Hf<sub>2</sub>SnS<sub>6</sub>, neutral hafnium vacancy in a sheet, 36 atoms/cell / HISS / VBM depth below vacuum 7.50 eV
tetragonal PbB<sub>2</sub>Se<sub>4</sub>(100) surface (space group I422), 11.1 Å thick / r²SCAN+rVV10 / VBM depth below vacuum 5.71 eV
BaAgBi (space group P-6m2), (11-20) surface, 4.9 Å film / DFT-PBEsol / VBM depth below vacuum 3.15 eV
PbCl<sub>2</sub>, (001)-oriented film, ≈9-Å-thick layer / rev-vdW-DF2 / VBM depth below vacuum 6.92 eV
tetragonal ordered BeSn<sub>0.5</sub>Si<sub>0.5</sub>P<sub>2</sub>(100) surface (space group I-4), 13.1 Å thick / SCAN+rVV10 / VBM depth below vacuum 5.18 eV
arsenopyrite-type RhP2 (space group P21/c), (100) surface, 10.6 Å film / DFT-r2SCAN / VBM depth below vacuum 5.38 eV
rhombohedral LiN<sub>3</sub>(11-20) surface (space group R-3m), 6.5 Å thick / WC / VBM depth below vacuum 6.21 eV
monoclinic SbSeCl (space group P2<sub>1</sub>/m), 2D sheet, 2L / EV93 / VBM depth below vacuum 5.69 eV
monoclinic TaNbO<sub>5</sub>(010) surface (space group P2<sub>1</sub>/m), 7.7 Å thick / DFT-r2SCAN / VBM depth below vacuum 6.79 eV
triclinic As<sub>2</sub>OS<sub>2</sub> (space group P1), 2D sheet, 2L / r²SCAN+D3(BJ) / VBM depth below vacuum 5.78 eV
tetragonal PuOF(100) surface (space group P4/nmm), 7.8 Å thick / DFT-HSE06 / VBM depth below vacuum 3.15 eV
monoclinic ordered CdS<sub>0.25</sub>Se<sub>0.75</sub>(010) surface (space group C2/m), 7.9 Å thick / DFT (LDA) / VBM depth below vacuum 5.30 eV